Simulation summary

Compound	Space group	System	Method	Remark	Result
ZnInGaO₄ (zinc indium gallium oxide)	#160	Ga-site Rh (Rh_Ga), in the growth that favours it most, with chemical potentials relative to the elements of -0.73 eV for Rh and -3.76 eV for Ga	r2SCAN with HSE06 band edges	not checked against measurements	formation energy (charge +2, Fermi level at VBM) -0.45 eV; formation energy (charge +1, Fermi level at VBM) 0.26 eV; formation energy (charge 0, Fermi level at VBM) 1.72 eV; formation energy (charge -1, Fermi level at VBM) 4.60 eV; formation energy for EF in the middle of the band gap 1.72 eV
wurtzite CdS	P63mc	interstitial Ni, in the growth that favours it most, with chemical potentials relative to the elements of 0 eV for Ni	r2SCAN+rVV10 with HSE06 band edges	a lower state may be missing; not checked against measurements	formation energy (charge +2, Fermi level at VBM) -0.38 eV; formation energy (charge +1, Fermi level at VBM) 0.05 eV; formation energy (charge 0, Fermi level at VBM) 1.83 eV; formation energy for EF in the middle of the band gap 1.16 eV
C40 MoSi₂	-	Si-site Bi (Bi_Si), in the growth that favours it most, with chemical potentials relative to the elements of 0 eV for Bi and -0.49 eV for Si	r2SCAN with HSE06 band edges + a hydrogenic model with r2SCAN's band mass	an unsure finite-size correction; not checked against measurements	formation energy (charge 0, Fermi level at VBM) 4.60 eV
cadmoselite (CdSe)	-	Se-site As (As_Se), in the growth that favours it most, with chemical potentials relative to the elements of -0.1 eV for As and -1.26 eV for Se	r2SCAN+rVV10 with HSE06 band edges	not checked against measurements	formation energy (charge +3, Fermi level at VBM) 0.98 eV; formation energy (charge +2, Fermi level at VBM) 1.15 eV; formation energy (charge 0, Fermi level at VBM) 1.19 eV; formation energy (charge -1, Fermi level at VBM) 1.82 eV; formation energy for EF in the middle of the band gap 1.03 eV
zinc-blende GaAs	F-43m	interstitial Al, in the growth that favours it most, with chemical potentials relative to the elements of -0.34 eV for Al	r2SCAN with HSE06 band edges + a hydrogenic model with r2SCAN's band mass	a lower state may be missing; not checked against measurements	formation energy (charge 0, Fermi level at VBM) 3.30 eV
Si	-	substitutional Pt impurity (Pt_Si), in the growth that favours it most, with chemical potentials relative to the elements of -1.38 eV for Pt and 0 eV for Si	r2SCAN with HSE06 band edges	not converged with the cell's size; not checked against measurements	formation energy (charge 0, Fermi level at VBM) 1.77 eV; formation energy for EF in the middle of the band gap 1.77 eV
rhombohedral BaTiO3	R3m	Ga on Ti's site, in the growth that favours it most, with chemical potentials relative to the elements of -3.99 eV for Ga and -8.9 eV for Ti	r2SCAN with HSE06 band edges	not checked against measurements	formation energy (charge +1, Fermi level at VBM) 1.33 eV; formation energy (charge -1, Fermi level at VBM) 2.18 eV; formation energy for EF in the middle of the band gap 0.20 eV
h-BN	-	B-site Rh (Rh_B), in the growth that favours it most, with chemical potentials relative to the elements of 0 eV for Rh and -1.77 eV for B	r2SCAN+rVV10 with HSE06 band edges	not converged with the cell's size; an unsure finite-size correction; not checked against measurements	formation energy (charge +2, Fermi level at VBM) 4.28 eV; formation energy (charge -3, Fermi level at VBM) 19.56 eV
corundum-type Ga₂O₃	-	O-site B (B_O), in the growth that favours it most, with chemical potentials relative to the elements of -1.53 eV for B and -3.34 eV for O	r2SCAN with HSE06 band edges	an unsure finite-size correction; not checked against measurements	formation energy (charge +5, Fermi level at VBM) -10.25 eV; formation energy (charge +4, Fermi level at VBM) -8.37 eV
4H-SiC	-	C-site Gd (Gd_C), on the 2a site with 4 Si neighbours at a mean 1.89 Å, in the growth that favours it most, with chemical potentials relative to the elements of -1.19 eV for Gd and 0 eV for C	r2SCAN with HSE06 band edges	not converged with the cell's size; an unsure finite-size correction; the guest's 4f shell is frozen; not checked against measurements	formation energy (charge +4, Fermi level at VBM) 5.59 eV; formation energy (charge +3, Fermi level at VBM) 6.30 eV
ordered Hf₀.₅Zr₀.₅O₂	#65	Zr-site Y (Y_Zr), in the growth that favours it most, with chemical potentials relative to the elements of -8.3 eV for Y and -9.04 eV for Zr	r2SCAN with HSE06 band edges + a polaron self-interaction correction	the host itself is unstable; the chemical potentials are unsure; not checked against measurements	formation energy (charge 0, Fermi level at VBM) 2.07 eV
CaF₂ (calcium fluoride)	#225	Ca-site Sn (Sn_Ca), in the growth that favours it most, with chemical potentials relative to the elements of 0 eV for Sn and -5.46 eV for Ca	r2SCAN with HSE06 band edges	an unsure finite-size correction; not checked against measurements	formation energy (charge -3, Fermi level at VBM) 25.53 eV; formation energy (charge -4, Fermi level at VBM) 34.60 eV
ordered Sc₀.₁₂₅Al₀.₈₇₅N	#8	Sc-site Ru (Ru_Sc), an ordered alloy, in the growth that favours it most, with chemical potentials relative to the elements of 0 eV for Ru and -3.33 eV for Sc	r2SCAN with HSE06 band edges	the host itself is unstable; the chemical potentials are unsure; the defect may not keep this charge in a larger cell; an unsure finite-size correction; not checked against measurements	formation energy (charge +4, Fermi level at VBM) -1.27 eV
hafnon (HfSiO₄)	-	Si-site Sb (Sb_Si), in the growth that favours it most, with chemical potentials relative to the elements of -2.29 eV for Sb and -7.1 eV for Si	r2SCAN with HSE06 band edges	not converged with the cell's size; not checked against measurements	formation energy (charge +1, Fermi level at VBM) -0.53 eV; formation energy (charge 0, Fermi level at VBM) 3.23 eV; formation energy (charge -1, Fermi level at VBM) 7.16 eV; formation energy for EF in the middle of the band gap 3.09 eV
HfO2	Pca21	interstitial Ni, with the pure elements as reservoirs	hybrid DFT (HSE06)	a lower state may be missing; a hybrid suits this metal reservoir poorly; not checked against measurements	formation energy (charge 0, Fermi level at VBM) 4.02 eV; formation energy (charge -2, Fermi level at VBM) 14.13 eV
B3 AlP	-	P-site Cl (Cl_P), in the growth that favours it most, with chemical potentials relative to the elements of -2.37 eV for Cl and -1.49 eV for P	r2SCAN with HSE06 band edges	not checked against measurements	formation energy (charge +2, Fermi level at VBM) -0.78 eV; formation energy (charge +1, Fermi level at VBM) 1.02 eV; formation energy (charge 0, Fermi level at VBM) 3.15 eV; formation energy for EF in the middle of the band gap 1.50 eV
AlSb (aluminum antimonide)	-	Sb-site F (F_Sb), in the growth that favours it most, with chemical potentials relative to the elements of -5.22 eV for F and -0.48 eV for Sb	r2SCAN+rVV10 with HSE06 band edges	an unsure finite-size correction; not checked against measurements	formation energy (charge -3, Fermi level at VBM) 7.67 eV
ordered Ga₀.₁₂₅Al₀.₈₇₅N	#8	Al-site Be (Be_Al), an ordered alloy, on the 4b site with 4 N neighbours at a mean 1.89 Å, in the growth that favours it most, with chemical potentials relative to the elements of -1.33 eV for Be and -2.23 eV for Al	r2SCAN with HSE06 band edges	not checked against measurements	formation energy (charge -1, Fermi level at VBM) 3.61 eV; formation energy for EF in the middle of the band gap 1.00 eV
ZnO (zinc oxide)	-	Zn-site Ca (Ca_Zn), in the growth that favours it most, with chemical potentials relative to the elements of -3.13 eV for Ca and 0 eV for Zn	r2SCAN with HSE06 band edges	not checked against measurements	formation energy (charge 0, Fermi level at VBM) 0.61 eV; formation energy for EF in the middle of the band gap 0.61 eV
wurtzite BeO	#186	Be-site Co (Co_Be), in the growth that favours it most, with chemical potentials relative to the elements of 0 eV for Co and -3.52 eV for Be	r2SCAN with HSE06 band edges	not checked against measurements	formation energy (charge +2, Fermi level at VBM) -1.52 eV; formation energy (charge +1, Fermi level at VBM) -0.94 eV; formation energy (charge 0, Fermi level at VBM) 1.40 eV; formation energy (charge -1, Fermi level at VBM) 7.84 eV; formation energy (charge -2, Fermi level at VBM) 16.38 eV; formation energy for EF in the middle of the band gap 1.40 eV
AlN (aluminum nitride)	-	Al-site Mn (Mn_Al), in the growth that favours it most, with chemical potentials relative to the elements of -0.36 eV for Mn and -2.23 eV for Al	r2SCAN with HSE06 band edges	not checked against measurements	formation energy (charge +2, Fermi level at VBM) -1.60 eV; formation energy (charge +1, Fermi level at VBM) -0.41 eV; formation energy (charge 0, Fermi level at VBM) 1.40 eV; formation energy (charge -1, Fermi level at VBM) 4.09 eV; formation energy (charge -2, Fermi level at VBM) 10.28 eV; formation energy for EF in the middle of the band gap 1.29 eV
CuAu-ordered Ga₀.₅Al₀.₅As	-	Si in an interstitial position (Siᵢ), an ordered alloy, in the growth that favours it most, with chemical potentials relative to the elements of 0 eV for Si	r2SCAN with HSE06 band edges	a lower state may be missing; not checked against measurements	formation energy (charge +2, Fermi level at VBM) 2.26 eV; formation energy (charge +1, Fermi level at VBM) 3.32 eV; formation energy (charge 0, Fermi level at VBM) 4.05 eV; formation energy for EF in the middle of the band gap 4.05 eV
zinc-blende BAs	-	Ta in an interstitial position (Taᵢ), in the growth that favours it most, with chemical potentials relative to the elements of -1.83 eV for Ta	r2SCAN with HSE06 band edges	a lower state may be missing; the defect may not keep this charge in a larger cell; an unsure finite-size correction; not checked against measurements	formation energy (charge +3, Fermi level at VBM) 7.26 eV
InN (indium nitride)	-	In-site C (C_In), with chemical potentials relative to the elements of 0 eV for C and 0 eV for In	r2SCAN with HSE06 band edges	an unsure finite-size correction; not checked against measurements	formation energy (charge +1, Fermi level at VBM) 2.56 eV; formation energy for EF in the middle of the band gap 2.90 eV
2H-WSe2	P63/mmc	Ag on W's site, in the growth that favours it most, with chemical potentials relative to the elements of -0.16 eV for Ag and -1.74 eV for W	r2SCAN+rVV10 with HSE06 band edges	not checked against measurements	formation energy (charge +1, Fermi level at VBM) 3.54 eV; formation energy (charge -2, Fermi level at VBM) 5.62 eV; formation energy (charge -3, Fermi level at VBM) 7.25 eV
rutile SnO2	P42/mnm	W on Sn's site, in the growth that favours it most, with chemical potentials relative to the elements of -0.93 eV for W and 0 eV for Sn	r2SCAN with HSE06 band edges	not checked against measurements	formation energy (charge +2, Fermi level at VBM) -4.79 eV; formation energy for EF in the middle of the band gap -1.94 eV
bixbyite In2O3	Ia-3	vanadium (V, which isn't a vacancy) on In's site, on the 24d site with 6 O neighbours at a mean 2.19 Å, in the growth that favours it most, with chemical potentials relative to the elements of -2.06 eV for V and -0.02 eV for In	r2SCAN with HSE06 band edges + a polaron self-interaction correction	not checked against measurements	formation energy (charge +1, Fermi level at VBM) -2.59 eV
As2Se3	C2/m	interstitial Cr, in the growth that favours it most, with chemical potentials relative to the elements of -1.87 eV for Cr	r2SCAN+rVV10 with HSE06 band edges	a lower state may be missing; not checked against measurements	formation energy (charge +6, Fermi level at VBM) 1.37 eV; formation energy (charge +3, Fermi level at VBM) 0.42 eV; formation energy (charge +2, Fermi level at VBM) 0.79 eV; formation energy (charge +1, Fermi level at VBM) 1.56 eV; formation energy (charge 0, Fermi level at VBM) 2.29 eV; formation energy (charge -1, Fermi level at VBM) 3.30 eV
ordered GeSe₀.₇₅S₀.₂₅	#2	Ge-site Hf (Hf_Ge), an ordered alloy, on the 2i site with 1 S + 2 Se neighbours at a mean 2.53 Å, in the growth that favours it most, with chemical potentials relative to the elements of -4.21 eV for Hf and 0 eV for Ge	r2SCAN+rVV10 with HSE06 band edges	a lower state may be missing; not checked against measurements	formation energy (charge +2, Fermi level at VBM) 1.76 eV; formation energy (charge +1, Fermi level at VBM) 2.49 eV; formation energy for EF in the middle of the band gap 3.21 eV
rhombohedral MoS₂	-	Mo-site Zr (Zr_Mo), in the growth that favours it most, with chemical potentials relative to the elements of -2.75 eV for Zr and -0.32 eV for Mo	r2SCAN+rVV10 with HSE06 band edges	not checked against measurements	formation energy (charge -1, Fermi level at VBM) 1.96 eV; formation energy (charge -2, Fermi level at VBM) 2.68 eV; formation energy for EF in the middle of the band gap 1.25 eV
LiNbO3-type LiTaO₃	-	Ta-site Ru (Ru_Ta), with the pure elements as reservoirs	hybrid DFT (HSE06)	a hybrid suits this metal reservoir poorly; not checked against measurements	formation energy (charge -1, Fermi level at VBM) 10.55 eV; formation energy (charge -2, Fermi level at VBM) 14.05 eV; formation energy (charge -3, Fermi level at VBM) 18.32 eV
rhombohedral Sb2Te3	R-3m	Mo on Sb's site, in the growth that favours it most, with chemical potentials relative to the elements of -0.48 eV for Mo and 0 eV for Sb	r2SCAN+rVV10 with HSE06 band edges	an unsure finite-size correction; the defect may not keep this charge in a larger cell; not checked against measurements	formation energy (charge +2, Fermi level at VBM) 1.47 eV; formation energy (charge +1, Fermi level at VBM) 1.17 eV